First-principles data

We ran B2GP-PLYP-D3(BJ)//ωB97X-D3(BJ) on gaseous Me-amd⁺ (singlet, rearranged, cation of: the neutral radical of the N,N'-dimethylacetamidinato ligand) and found that its triplet energy relative to the singlet (without ZPE) is 0.55 eV.
We ran r²SCAN+rVV10 on the reaction MoCl5 → MoCl4* + Cl* at a full inhibitor layer of pivalic acid (bound by tBuCOOH → C5H9O2* + ½ H2; 3.9 per nm²) on bare (100) face of TiN (cell footprint 1.78 nm²) (remark: not checked against measurements; an unconfirmed saddle; the adsorbed precursor is ionized, so this holds only at about one per cell; the reference layer relaxed to a lower form) and found that its ΔE‡ (from the adsorbed state) is 1.48 eV.
We ran PBE0-D3(BJ)/SMD//B3LYP-D4 on the reaction in water in which HF, acting with acetic acid, cleaves the Si–O bond of a Si(OSiH₃)₂(OH)-OSiH₃ cluster used to model SiO₂ (3 extra explicit H2O, [preassociated etchant] = 1 M, associative mechanism) (remark: this method missed its lab check) and found that its Gibbs free energy of association of the separated reactants into the reactant complex at 25 °C is 16.6 kJ/mol, its G(TS1) − G(separated reactants) for Si–F bond formation with H transfer at 25 °C is 54.5 kJ/mol, its relative free energy ΔG of the adduct IM1 at 25 °C (separated reactants taken as zero) is 41.2 kJ/mol, its free energy of intermediate 2 (an adduct) with respect to the isolated reactants at 25 °C is 49.6 kJ/mol and its Gibbs energy ΔG of the post-reactive complex relative to the reactants at infinite separation (25 °C) is 18.0 kJ/mol.
When a Si-on-N substitution in YAl₃N₄ [Cm] (chemically ordered alloy, 2a site, 4 Al neighbors, mean bond length 2.02 Å) is calculated with r2SCAN (remark: a lower state may be missing; this charge state isn't settled), the Si local moment for q = +4 (PAW sphere) is 0.06 μ_B, the Si local moment for q = +2 (PAW sphere) is 0.16 μ_B and the Si local moment for q = 0 (PAW sphere) is 0.20 μ_B.